Calculated properties

## one F atom on free-standing monolayer 1H-MoS2 with O in place of one S of the upper face
transition-state theory on HSE06-D3(BJ) on r2SCAN+rVV10 geometries results
remark: not checked against measurements; the atom probably desorbs more easily than it passes; rough, by a factor of ten or more; no tunnelling
log10 of the rate of crossing the barrier through the sheet in s⁻¹ (from where it lands from above, 25 °C): -43.7
log10 of the rate of crossing the barrier through the sheet in s⁻¹ (from where it lands from above, 400 °C): -12.7

## one N2 molecule on free-standing graphene with a divacancy whose 4 rim atoms are replaced by O
transition-state theory on rev-vdW-DF2 on r2SCAN+rVV10 geometries results
remark: not checked against measurements; rough, by a factor of ten or more; no tunnelling
base-10 logarithm of the membrane-crossing rate per opening in s⁻¹ from the gas phase at 1 bar and 25 °C: -72.7
base-10 logarithm of the membrane-crossing rate per opening in s⁻¹ from the gas phase at 1 bar and 400 °C: -29.7

## single He atom interacting with a perfect free-standing monolayer of 1H-WSe₂
transition-state theory on HSE06-D3(BJ) on r2SCAN+rVV10 geometries results
remark: not checked against measurements; the top may be in a higher spin state; rough, by a factor of ten or more; no tunnelling
base-10 logarithm of the membrane-crossing rate per opening in s⁻¹ from the gas phase at 1 bar and 25 °C: -80.2
base-10 logarithm of the membrane-crossing rate per opening in s⁻¹ from the gas phase at 1 bar and 400 °C: -31.8

## one HCl on free-standing 1L h-BN with a ring hexavacancy (6 edge atoms, one H each)
transition-state theory on HSE06-D3(BJ) on r2SCAN+rVV10 geometries results
remark: not checked against measurements; rough, by a factor of ten or more; no tunnelling
base-10 logarithm of the membrane-crossing rate per opening in s⁻¹ from the gas phase at 1 bar and 25 °C: -28.6
base-10 logarithm of the membrane-crossing rate per opening in s⁻¹ from the gas phase at 1 bar and 400 °C: -9.9